According to r2SCAN, the Ti-Cu-Ga compound TiCuGa2 (Cmcm) has a bulk modulus of 126 GPa. At the MACE-MPA-0 (machine-learned potential) level, hafnium ruthenium iron germanide (HfRuFeGe) (F-43m) shows a bulk modulus of 217 GPa. According to HSE06, ordered SrSi0.25Ge0.75 (Cm) has a formation energy of -0.60 eV/atom. At the PBEsol level, Ti3CrCN (Amm2) shows a volume of 11.6 Å³/atom. At the PBEsol level, Ti5Cr3C2N2 (C2) shows a computed band gap of 0.00 eV. According to PBEsol, the Fe-Co-Cu compound Fe2Co3Cu3 (P-4m2) (+1% [110] uniaxial strain) has a volume of 11.0 Å³/atom. At the r2SCAN level, barium lanthanum niobium oxide (Ba2LaNbO6) (C2/m) (+1.5% shear, axes [010] and [100]) shows an electron effective mass of 0.82 m_e. According to PBEsol, rhombohedral Ba2BiTaO6 (uniaxial strain ∥ [11-20]: -2.4%, transverse dimensions constant) (remark: doubtful: the cells may differ in a second way, such as a distortion that only some of them made, so their differences needn't come from the stated change) has a hole mass (harmonic mean over directions) of 0.412 m_e, an energy relative to the unstrained cell of 3.530 meV/atom and a uniaxial stress, positive in tension of -3.581 GPa. At the HSE06 level, K2TlPO4 (Imm2) shows a volume of 17.7 Å³/atom. At the HSE06+D3(BJ) level, TaRe3S5Te3 (Pm) shows a density of states within about 0.4 eV of the Fermi level of 0.149 states/eV per atom. According to SevenNet-0 (machine-learned potential), lithium barium platinum oxide (LiBa2PtO6) (P4/mmm) has a shear modulus (Hill average) of 27.74 GPa, a Young's modulus (Hill average) of 75.82 GPa, an elastic constant C11 of 154.8 GPa, an elastic constant C12 of 47.61 GPa, an elastic constant C13 of 76.69 GPa and an elastic constant C33 of 144.8 GPa. According to HSE06, Sr2RuFeS6 (C2/m) has a density of states within about 0.2 eV of the Fermi level of 0.228 states/eV per atom, a spin polarisation near the Fermi level of -47.85 % and a largest spin moment on one atom of 3.771 μB. At the r2SCAN level, the Fe-Co-Ni compound FeCoNi2 (I4/mmm) shows a formation energy of -0.11 eV/atom. At the optB86b-vdW level, PtTa2Te5Se (Cm) (remark: doubtful: it includes the strain energy of another functional's geometry) shows a formation energy of -0.36 eV/atom. At the HSE06+D3(BJ) level, C7H5Br2NO2 (P-1) (-3% [001] uniaxial strain) shows a computed band gap of 3.78 eV. According to MACE-MPA-0 (machine-learned potential), CoAgRu6 (P2/m) has a shear modulus (Hill average) of 127.9 GPa, a Young's modulus (Hill average) of 327.5 GPa, a Poisson's ratio (Hill average) of 0.281, a longitudinal speed of sound in a polycrystal of 6.054 km/s, a transverse speed of sound in a polycrystal of 3.343 km/s and an elastic Debye temperature of 459.9 K. According to r2SCAN, Zr2Mo2CN3 (Imm2) (-0.5% [010] uniaxial strain) has a computed band gap of 0.00 eV. At the HSE06 level, Ag3P11 (Cm) shows a computed band gap of 1.50 eV. According to r2SCAN, B2 FeSi (uniaxial strain ∥ [001]: -1.5%, transverse dimensions constant) has a mean distance to the nearest neighbour of 2.349 Å, a shortest distance from Si to its first shell of neighbours of 2.349 Å and a longest distance from Si to its first shell of neighbours of 2.349 Å. According to r2SCAN, zirconium ruthenium silicide (Zr3RuSi3) (C2/m) has a density of 6.332 g/cm³, a mean distance to the nearest neighbour of 2.545 Å, a lattice constant a of 10.05 Å, a lattice constant b of 3.949 Å, a lattice constant c of 12.94 Å and a β of the conventional cell of 110.4 °. At the SevenNet-l3i5 (machine-learned potential) level, tantalum nickel silicide (TaNi2Si2) (I4/mmm) (remark: without LO-TO splitting) shows a highest zone-center phonon of 602 cm-1. At the PBEsol level, potassium neptunium telluride (KNp2Te6) (Immm) (+3% biaxial strain parallel to (001)) (remark: doubtful: the k-mesh, or the interpolation on it, may be too coarse) shows a magnetic moment of 0.70 μB/atom. At the r2SCAN+D3(BJ) level, W3MoSe4Te4 (Cm) shows a lattice constant a of 28.29 Å, a lattice constant b of 3.416 Å, a lattice constant c of 5.906 Å, a density of 8.768 g/cm³, a mean distance to the nearest neighbour of 2.593 Å and a β of the conventional cell of 102.0 °. At the AM05 level, K2LiRhF6 (Fm-3m) (remark: doubtful: it includes the strain energy of another functional's geometry) shows a formation energy of -2.57 eV/atom. According to LDA, ScHfTaO6 (P-31c) (remark: doubtful: it includes the strain energy of another functional's geometry) has a formation energy of -3.60 eV/atom. According to PBEsol+DMFT, fcc Co has a computed band gap of 0.00 eV. Experimentally, Co (Fm-3m) has a band gap of 0 eV (A1, metallic, no gap). According to PBEsol, Ti6Ge2Pt (P-62m) has a formation energy of -0.66 eV/atom. According to HSE06, WV2O6 (C2) (spins alternating (110) planes) has a computed band gap of 1.32 eV. According to PET-OMat-S (machine-learned potential), titanium iridium germanide (TiIr2Ge) (Fm-3m) has a formation energy of -0.41 eV/atom. According to r2SCAN0, ordered Si0.5Ge0.5C (P3m1) has a computed band gap of 3.58 eV. According to LDA, Hf3S4SeTe (P3m1) has a density of states within about 0.2 eV of the Fermi level of 0.186 states/eV per atom. According to DD-RSH-CAM, Rb2LiNF6 (Fm-3m) has a computed smallest direct gap of 6.710 eV.